Computed values

ωB97M-V/C-PCM//B3LYP-D4 run on aqueous-phase oxidation of the Ge-H bond in the Ge(GeH3)3-H cluster model of Ge by the HO2⁻ anion, +3 explicit H2O, 1 M etchant, 1-step oxidation (remark: this method missed its lab check; probably too high, as this functional overestimates saddles with a long O-O bond) finished: Gibbs energy of the transition state relative to the separated reactants (Ge-O forms, H-O forms, Ge-H breaks and O-O breaks, 25 °C) = 135.3 kJ/mol
r2SCAN-D4/SMD//B3LYP-D4 run on Si-Si oxidation in the Si(SiH3)2(OH)-SiH3 silicon cluster model by H2O2(aq), no further explicit waters, etchant at 1 mol/L, one-step oxidation (remark: this method missed its lab check; a closed shell was kept, though an open one is lower) finished: Gibbs energy of the transition state relative to the separated reactants (2 Si-O bonds form, Si-Si breaks, O-O breaks and H transfer, 25 °C) = 82.2 kJ/mol
ωB97M-V/SMD//B3LYP-D4 run on the aqueous oxidation of the Ge-Ge bond of Ge(GeH3)2F-GeH3 (a cluster model of germanium) by peracetic acid, 3 further explicit waters, etchant at 1 mol/L, one-step oxidation (remark: this method missed its lab check; probably too high, as this functional overestimates saddles with a long O-O bond) finished: Gibbs energy of the transition state relative to the separated reactants (3 Ge-O bonds form, Ge-Ge breaks, O-O breaks and H transfer, 25 °C) = 128.0 kJ/mol
LC-ωPBE-D3(BJ)/SMD//B3LYP-D4 run on aqueous cleavage of the Ge-H bond of GeH(GeH3)2-H (a cluster model of germanium) by water (helped by H3PO4), 1 M etchant, +3 explicit H2O, direct reaction, no adduct formed (remark: this method missed its lab check) finished: Gibbs energy of the transition state relative to the separated reactants (Ge-O forms, Ge-H breaks and 3 H transfers, 25 °C) = 157.9 kJ/mol, Gibbs energy of the product complex relative to the separated reactants (25 °C) = 23.5 kJ/mol